Calculated properties

Task: estimate the r²SCAN result for Ba2NbMoO6 (Fm-3m, cubic).
Answer: DOS near EF (about ±0.4 eV) 0.154 states/eV per atom, spin polarization near the Fermi level 45.29 % and highest spin moment of any atom 1.728 μB

Task: estimate the r²SCAN result for TiRh2Sn (Immm).
Answer: DOS near EF (about ±0.4 eV) 0.548 states/eV per atom, Hill shear modulus 78.29 GPa, E_Hill 208.1 GPa, Poisson's ratio (Voigt–Reuss–Hill average) 0.329, longitudinal wave speed cL in a polycrystal 5.549 km/s and polycrystalline transverse sound velocity 2.803 km/s